First-principles data

Formula	Space group	System	Theory	Remark	Result	experimental value
SrZnInAl2	Imm2	-	DFT-HSE06	-	ΔHf -0.30 eV/atom	-
Ga₂MgGeN₄	I-42m, No. 121	-	DD-PBE0	-	calculated minimum vertical band gap 3.550 eV	-
antiperovskite SnSr₃O	Pm-3m, No. 221	(001) in-plane biaxial strain of +1.2%	N12	-	calculated energy gap 0.00 eV	-
ZnAlPSe	R3m	-	DFT-PBEsol	-	V/N 21.3 Å³ per atom	-
CdAu₂SiSe₂Te₂	C2, No. 5	-	DFT-PBEsol	-	minimum optical phonon frequency ω_min at the Γ point (imaginary modes negative) 27.13 cm-1	-
Zn₂STe	R3m, No. 160	(10-10) in-plane biaxial strain of +3%	PET-OMAD-S+D3(BJ) (machine-learned potential)	-	V/N 23.5 Å³ per atom	-
RhAlF₆	R-3, No. 148	-	N12	-	⟨ε∞⟩ 2.795; n∞ (orientational average) 1.672; birefringence Δn (ne − no) 0.054	-
ScRbO₂	I-42d, No. 122	with the lattice vectors of RbAlO₂	DFT-r2SCAN	-	calculated energy gap 5.05 eV	-
Al₂In₂P₃As	Pmm2, No. 25	-	vdW-DF-C09	-	calculated energy gap 1.18 eV	-
ScInAg₂O₄	P-3m1, No. 164	-	DFT (LDA)	-	calculated minimum vertical band gap 1.469 eV	-
GaB₄P₄Sb	Imm2, No. 44	-	DFT-HSE06	doubtful	calculated energy gap 0.38 eV	-
Au₃RbS₂	P-3m1, No. 164	-	DFT-PBEsol	-	static k value 10.4	-
Ir₆NbTi	P4/mmm, No. 123	-	DFT-r2SCAN	-	room-temperature resistivity 10.5 uOhm cm	-
GaInAg₂O₄	R-3m, No. 166	superlattice with a 1 + 1 repeat	DFT-PBEsol	-	calculated energy gap 0.34 eV	-
K₅H₄F	R-3m, No. 166	-	DFT-r2SCAN	-	V/N 21.6 Å³ per atom	-
GeSi₃C₃Sn	Amm2, No. 38	-	HISS	-	minimum optical phonon frequency ω_min at the Γ point (imaginary modes negative) 100.8 cm-1	-
ZnSrO₂	R-3m, No. 166	(10-10) in-plane biaxial strain of +2%, no out-of-plane cell relaxation	DFT-PBEsol	-	ΔE vs. the undeformed cell 8.266 meV atom⁻¹; mean in-plane stress (negative in compression) 3.441 GPa	-
Zn₃Fe₃Ru₂OsTa₃	Imm2, No. 44	-	DFT-PBEsol	-	V/N 13.6 Å³ per atom	-
MgTe	F-43m	-	DFT-r2SCAN	-	unit-cell edge length a 6.461 Å; density 3.742 g/cm^3; avg. NN distance rNN 2.798 Å; shortest center-to-vertex distance in the Te coordination polyhedron 2.798 Å; maximum first-shell bond length around tellurium 2.798 Å	a = 6.42 Å (zincblende); MgTe (phase not stated): density = 3.86 g/cm³ (hexagonal)
Cd₄STe₃	C2/m, No. 12	-	DFT (LDA)	-	DOS near EF (about ±0.2 eV) 0.389 states/eV per atom	-
Ga₃InTe₂Se₂	R3m, No. 160	(0001) in-plane biaxial strain of -1%	r²SCAN+D3(BJ)	-	unit-cell edge length a 3.935 Å; lattice constant c 50.42 Å; density 5.432 g/cm^3; avg. NN distance rNN 2.549 Å; shortest center-to-vertex distance in the Se coordination polyhedron 2.513 Å; maximum first-shell bond length around selenium 2.515 Å	-
Ru₄NbMoTi₂	P4/mmm, No. 123	-	MACE-MPA-0 (machine-learned potential)	-	single-crystal elastic constant C44 61.03 GPa; Poisson's ratio νH in the Hill approximation 0.418; polycrystalline longitudinal sound velocity 5.379 km/s; aggregate shear-wave velocity VS 2.023 km/s; elastic-constant Debye temperature TD 276.8 K	-
In₂LaGe₂	P-3m1, No. 164	-	optB88-vdW	-	ΔHf -0.38 eV/atom	-
CdMg3Se3Te	R3m	-	SevenNet-l3i5 (machine-learned potential)	without LO-TO splitting	top zone-centre optical mode 274 cm-1	-